DFT results

r2SCAN+rVV10 gives melt-quenched amorphous As–Se (47 at.% As and 53 at.% Se) (remark: a learned potential made the glass; this method failed its lab check; its conductivities tend to be low) a κ at 300 K in the Allen-Feldman model of 0.150 W/(m·K) and a thermal diffusivity α at 300 K of 0.110 mm²/s. r2SCAN+rVV10 predicts that melt-quenched amorphous Ge–Si–As–Se (20 at.% Ge, 12 at.% Si, 5 at.% As and 63 at.% Se) (remark: a learned potential made the glass; this method failed its lab check; its conductivities tend to be low) has a κ at 300 K in the Allen-Feldman model of 0.153 W/(m·K) and a thermal diffusivity α at 300 K of 0.120 mm²/s. r2SCAN+rVV10 gives amorphous Si41Mg31Al28 oxide (remark: a learned potential made the glass; this method failed its lab check; its conductivities tend to be low) a κ at 300 K in the Allen-Feldman model of 1.13 W/(m·K) and a thermal diffusivity α at 300 K of 0.517 mm²/s. r2SCAN+rVV10 gives amorphous Zn41Sn32Ga27 oxide (remark: a learned potential made the glass; this method failed its lab check; its conductivities tend to be low) a κ at 300 K in the Allen-Feldman model of 0.783 W/(m·K) and a thermal diffusivity α at 300 K of 0.303 mm²/s. r2SCAN+rVV10 gives amorphous Hf57Sc43 oxide (remark: a learned potential made the glass; this method failed its lab check; its conductivities tend to be low) a κ at 300 K in the Allen-Feldman model of 0.923 W/(m·K) and a thermal diffusivity α at 300 K of 0.354 mm²/s. r2SCAN+rVV10 gives melt-quenched amorphous PbGeBiNbOx (Pb:Ge:Bi:Nb = 42:25:21:12) (remark: a learned potential made the glass; this method failed its lab check; its conductivities tend to be low) a κ at 300 K in the Allen-Feldman model of 0.412 W/(m·K) and a thermal diffusivity α at 300 K of 0.212 mm²/s. r2SCAN+rVV10 predicts that melt-quenched amorphous As–Te (23 at.% As and 77 at.% Te) (remark: a learned potential made the glass; this method failed its lab check; its conductivities tend to be low) has a κ at 300 K in the Allen-Feldman model of 0.136 W/(m·K) and a thermal diffusivity α at 300 K of 0.117 mm²/s. r2SCAN+rVV10 predicts that melt-quenched amorphous CaO-Al2O3-SiO2-MgO (27.1 mol% Al2O3, 7.9 mol% SiO2 and 6.9 mol% MgO, balance CaO) (remark: a learned potential made the glass; this method failed its lab check; its conductivities tend to be low) has a κ at 300 K in the Allen-Feldman model of 1.03 W/(m·K) and a thermal diffusivity α at 300 K of 0.466 mm²/s. r2SCAN+rVV10 predicts that amorphous Al73Hf27 oxynitride with 17% N (remark: a learned potential made the glass; this method failed its lab check; its conductivities tend to be low) has a κ at 300 K in the Allen-Feldman model of 1.01 W/(m·K) and a thermal diffusivity α at 300 K of 0.415 mm²/s. r2SCAN+rVV10 predicts that melt-quenched amorphous Sb–Se–S (32 at.% Sb, 63 at.% Se and 5 at.% S) (remark: a learned potential made the glass; this method failed its lab check; its conductivities tend to be low) has a κ at 300 K in the Allen-Feldman model of 0.168 W/(m·K) and a thermal diffusivity α at 300 K of 0.125 mm²/s. r2SCAN+rVV10 predicts that melt-quenched amorphous Ge–Sb–Te–Se (22 at.% Ge, 9 at.% Sb, 45 at.% Te and 24 at.% Se) (remark: a learned potential made the glass; this method failed its lab check; its conductivities tend to be low) has a κ at 300 K in the Allen-Feldman model of 0.140 W/(m·K) and a thermal diffusivity α at 300 K of 0.116 mm²/s. r2SCAN+rVV10 gives melt-quenched amorphous As–Te (46 at.% As and 54 at.% Te) (remark: a learned potential made the glass; this method failed its lab check; its conductivities tend to be low) a κ at 300 K in the Allen-Feldman model of 0.131 W/(m·K) and a thermal diffusivity α at 300 K of 0.105 mm²/s. r2SCAN+rVV10 predicts that melt-quenched amorphous Ge–Te–S (19 at.% Ge, 74 at.% Te and 7 at.% S) (remark: a learned potential made the glass; this method failed its lab check; its conductivities tend to be low) has a κ at 300 K in the Allen-Feldman model of 0.122 W/(m·K) and a thermal diffusivity α at 300 K of 0.107 mm²/s. r2SCAN+rVV10 gives melt-quenched amorphous AlSiOx (Al:Si = 66:34) (remark: a learned potential made the glass; this method failed its lab check; its conductivities tend to be low) a κ at 300 K in the Allen-Feldman model of 1.20 W/(m·K) and a thermal diffusivity α at 300 K of 0.541 mm²/s. r2SCAN+rVV10 predicts that melt-quenched amorphous GaSiOx (Ga:Si = 79:21) (remark: a learned potential made the glass; this method failed its lab check; its conductivities tend to be low) has a κ at 300 K in the Allen-Feldman model of 0.763 W/(m·K) and a thermal diffusivity α at 300 K of 0.328 mm²/s. r2SCAN+rVV10 gives melt-quenched amorphous ZrHfAlOx (Zr:Hf:Al = 36:35:29) (remark: a learned potential made the glass; this method failed its lab check; its conductivities tend to be low) a κ at 300 K in the Allen-Feldman model of 0.933 W/(m·K) and a thermal diffusivity α at 300 K of 0.365 mm²/s. r2SCAN+rVV10 gives melt-quenched amorphous Ge–Te–Se (14 at.% Ge, 78 at.% Te and 8 at.% Se) (remark: a learned potential made the glass; this method failed its lab check; its conductivities tend to be low) a κ at 300 K in the Allen-Feldman model of 0.128 W/(m·K) and a thermal diffusivity α at 300 K of 0.114 mm²/s. r2SCAN+rVV10 predicts that melt-quenched amorphous HfAlTiOx (Hf:Al:Ti = 69:18:13) (remark: a learned potential made the glass; this method failed its lab check; its conductivities tend to be low) has a κ at 300 K in the Allen-Feldman model of 0.859 W/(m·K) and a thermal diffusivity α at 300 K of 0.333 mm²/s. r2SCAN+rVV10 gives melt-quenched amorphous TiAlOx (Ti:Al = 53:47) (remark: a learned potential made the glass; this method failed its lab check; its conductivities tend to be low) a κ at 300 K in the Allen-Feldman model of 1.32 W/(m·K) and a thermal diffusivity α at 300 K of 0.504 mm²/s. r2SCAN+rVV10 gives melt-quenched amorphous LaHfBiOx (La:Hf:Bi = 50:36:14) (remark: a learned potential made the glass; this method failed its lab check; its conductivities tend to be low) a κ at 300 K in the Allen-Feldman model of 0.687 W/(m·K) and a thermal diffusivity α at 300 K of 0.314 mm²/s. r2SCAN+rVV10 gives melt-quenched amorphous Si-O-N (N/(N+O) = 0.59) (remark: a learned potential made the glass; this method failed its lab check; its conductivities tend to be low) a κ at 300 K in the Allen-Feldman model of 1.19 W/(m·K) and a thermal diffusivity α at 300 K of 0.604 mm²/s. r2SCAN+rVV10 predicts that melt-quenched amorphous Ge–Sb–Te–Se (39 at.% Ge, 28 at.% Sb, 13 at.% Te and 20 at.% Se) (remark: a learned potential made the glass; this method failed its lab check; its conductivities tend to be low) has a κ at 300 K in the Allen-Feldman model of 0.165 W/(m·K) and a thermal diffusivity α at 300 K of 0.121 mm²/s. r2SCAN+rVV10 predicts that amorphous Sb50Se50 (remark: a learned potential made the glass; this method failed its lab check; its conductivities tend to be low) has a κ at 300 K in the Allen-Feldman model of 0.170 W/(m·K) and a thermal diffusivity α at 300 K of 0.130 mm²/s. r2SCAN+rVV10 predicts that melt-quenched amorphous Ga–Sb–Se (24 at.% Ga, 18 at.% Sb and 58 at.% Se) (remark: a learned potential made the glass; this method failed its lab check; its conductivities tend to be low) has a κ at 300 K in the Allen-Feldman model of 0.185 W/(m·K) and a thermal diffusivity α at 300 K of 0.133 mm²/s.